monoclinic ordered Cd0.25Hg0.25Zn0.5S (space group C2)
functional: HSE06
unit-cell parameter a: 8.040 Å
lattice parameter b: 11.21 Å
cell length c: 5.686 Å
density: 5.242 g/cc
average nearest-neighbor distance ⟨d_NN⟩: 2.405 Å

trigonal ZrSi3CGe3 (space group P3m1)
functional: PBEsol
DOS within ~0.2 eV of E_F: 0.082 states/eV per atom

tetragonal Sr2Pd3ZnGa4 (space group P-4m2), keeping the Sr2Au3ZnGa4 lattice
functional: HSE06
theoretical electronic band gap: 0.00 eV

cubic CTe2 (space group Pa-3)
functional: rVV10
atomic volume: 22.0 Å³ per atom

tetragonal CrPt2In (space group P4/mmm), (001) plane strained biaxially by +1.2%
functional: MN15-L
magnetic moment per atom: 0.00 μB per atom

trigonal ordered Sr0.5Ca0.5O (space group P-3m1)
functional: SCAN
remark: doubtful: it includes the strain energy of another functional's geometry
ΔE relative to the P-3m1 ordered structure (25% unlike pairs): 0.688 meV/atom

trigonal ordered Mg0.25Hg0.75Se0.75Te0.25 (space group P3m1)
functional: LDA
remark: doubtful: it includes the strain energy of another functional's geometry
formation energy from the elements: -0.39 eV/atom

cubic CsSbN2 (space group Fd-3m)
functional: PET-OMat-S (machine-learned potential)
aggregate compressional wave velocity V_P: 4.589 km s⁻¹
transverse sound velocity v_t of the polycrystalline aggregate: 2.441 km s⁻¹
θ_D from elastic constants: 284.5 K

orthorhombic LiAlSe2 (space group Aem2)
functional: PBEsol
atomic volume: 23.0 Å³ per atom

tetragonal Rb2SiH5F (space group I4mm)
functional: LDA
directionally averaged hole effective mass (harmonic mean): 1.175 m0

monoclinic NiIrPt4Al8 (space group P2/m)
functional: r2SCAN
average Ni-site bond length (14 nearest neighbors): 2.747 Å

Ta3TiC2Si2 (space group P3m1)
functional: rev-vdW-DF2
DOS within ~0.2 eV of E_F: 0.414 states/eV per atom

tetragonal ordered CuS0.8Te0.2 (space group I-4)
functional: r2SCAN
formation energy from the elements: -0.24 eV/atom

TiSe2 (space group P63/mmc)
functional: rev-vdW-DF2
relative energy vs. the R-3m polymorph: 122.6 meV/atom

Co7GeSi6 (space group P4/mmm)
functional: SevenNet-0 (machine-learned potential)
atomic volume: 11.0 Å³ per atom

monoclinic WNi3 (space group P21/m)
functional: EAM (force field)
remark: doubtful: it relaxed to a cell whose proportions differ from the given one's by over 8%
G_VRH: 58.09 GPa
polycrystalline Young's modulus (Hill): 156.0 GPa
polycrystalline Poisson's ratio ν (Hill average): 0.343
aggregate compressional wave velocity V_P: 4.423 km s⁻¹
transverse sound velocity v_t of the polycrystalline aggregate: 2.161 km s⁻¹
θ_D from elastic constants: 315.6 K

tetragonal Ti5Co4Al (space group P4/mmm)
functional: LDA
remark: doubtful: it relaxed to a cell whose proportions differ from the given one's by over 8%; without LO-TO splitting
highest optical phonon frequency at Γ: 312 cm^-1

tetragonal NbRhAu (space group I4mm)
functional: PBEsol+SOC
DOS within ~0.2 eV of E_F: 0.659 states/eV per atom

trigonal BaY2Se3 (space group P-3m1), 33% unlike-species pairs, P3m1 ordering
functional: LDA
remark: doubtful: it includes the strain energy of another functional's geometry
configurational energy (C2/m ordering taken as zero): 0.077 meV/atom

orthorhombic WTe3 (space group Cmcm)
functional: HISS+SOC
DOS within ~0.2 eV of E_F: 0.242 states/eV per atom

Lu2IrCo (space group P4/mmm), at 2.5 GPa
functional: PBEsol
atomic volume: 17.2 Å³ per atom

triclinic ordered Cd0.25Hg0.25Zn0.5Te0.5Se0.5 (space group P1), keeping the MgHgZn2Te2Se2 lattice
functional: r2SCAN
directionally averaged hole effective mass (harmonic mean): 0.177 m0

trigonal Ga2Al4AsBi5 (space group P3m1), (11-20) plane strained biaxially by +1%
functional: PBEsol
unit-cell parameter a: 4.438 Å
cell length c: 21.77 Å
density: 6.169 g/cc
average nearest-neighbor distance ⟨d_NN⟩: 2.678 Å
distance from arsenic to the closest atom in its first coordination shell: 2.488 Å
first-shell As bond distance (max.): 2.650 Å

In3AlP2Sb2 (space group Amm2)
functional: PBEsol
atomic volume: 28.1 Å³ per atom